Calculated properties

## ordered ZrIn₀.₅Al₀.₅ (No. 119)
r²SCAN+D3(BJ) results
density of states within about 0.4 eV of the Fermi level: 0.569 states/eV per atom

## MgHfZn(100) (No. 129), 4.8 Å slab
DFT-r2SCAN results
surface energy: 1.47 J/m²

## NiCuTe (No. 216)
PBEsol+DMFT results
largest lasting moment of a d shell in the paramagnet: 0.056 μB
largest instantaneous moment of a d shell: 0.922 μB
mass enhancement of the quasiparticles: 1.190

## Nb₃Ru₄Al(110) (No. 123), 10.8 Å slab
DFT-HSE06 results
remark: doubtful: it includes the strain energy of another functional's geometry
surface energy: 2.31 J/m²

## MnGaAl₂ (No. 139)
DFT-r2SCAN results
lattice constant a: 3.791 Å
lattice constant c: 7.970 Å
density: 5.178 g/cm³
mean distance to the nearest neighbour: 2.681 Å
shortest distance between two atoms: 2.681 Å

## Os₄Sb₄TeS₃ (No. 1)
DFT-HSE06 results
volume: 19.3 Å³ per atom

## PdNiGe (P4/nmm), As substituting for Ge, 1 in 8
DFT-HSE06 results
substitution energy: 0.50 eV

## Cd₃Hg₂SeTe₄(112̄0) (No. 160), 4.5 Å slab
PBEsol+D3(BJ) results
remark: doubtful: it includes the strain energy of another functional's geometry
surface energy: 0.43 J/m²

## Au₄Sn₂Bi₃(110) (No. 12), 7.9 Å slab
DFT-PBEsol results
work function: 4.31 eV

## Fe4Ge (I4/m), (110) surface, 13.1 Å film
DFT-r2SCAN results
work function: 4.19 eV

## Cu₂ZnGeTe₄ (No. 82), Hf_Cu defect (site 2 of 2), substituted fraction x = 1/8
DFT-PBEsol results
substitution energy: 0.41 eV

## KNaHg2Br6 (R-3), (11-20) surface, 10.7 Å film
DFT-HSE06 results
ionization potential: 7.54 eV